DFT results

| Crystal | System | Functional | Remark | Result |
|---|---|---|---|---|
| an O vacancy near the interface of amorphous SiO2 on amorphous InGaZnO4 (model 2) | 3.2 Å into the amorphous InGaZnO4 from interface 1 | HISS | one site in one model; the glass itself may hold the carrier; a nearby site is lower; a lower state of another sort isn't counted; a lower structure may be missing; the same calculation in HSE06 missed its lab check | (+2/0) charge transition level above the VBM of amorphous InGaZnO4 2.73 eV |
| O vacancy with added NH near the interface of amorphous Al2O3 on amorphous InGaZnO4 | 2.4 Å into the amorphous InGaZnO4 from interface 1 | TASK | one site in one model; one charge is only metastable; the glass itself may hold the carrier; the same calculation in HSE06 missed its lab check | (+1/0) charge transition level above the VBM of amorphous InGaZnO4 -0.05 eV |